First-principles data

Task: estimate the DFT-PBE result for monoclinic TaZrSe4 (P2/m, #10).
Answer: mean density of states in a window of roughly ±0.2 eV centred on E_F 0.380 states/eV per atom

Q: What does PBE+D3(BJ) give for wurtzite copper(I) chloride?
A: The calculated direct gap E_g,dir is 0.640 eV.
Measurements on CuCl (F-43m) find a band gap of 3.4 eV (direct).

Q: What does DFT (r2SCAN) give for cubic thallium calcium bromide (Pm-3m, #221)?
A: The average volume per atom is 35.8 Å³ per atom.

Q: What does DFT (r2SCAN) give for orthorhombic TiVSi2 (Pmm2, #25) ((010)-plane biaxial strain: +2.4%, cell clamped out of plane)?
A: The nearest-neighbor distance averaged over all atoms is 2.555 Å, the minimum first-shell distance around V is 2.523 Å and the maximum first-shell bond length around vanadium is 2.922 Å.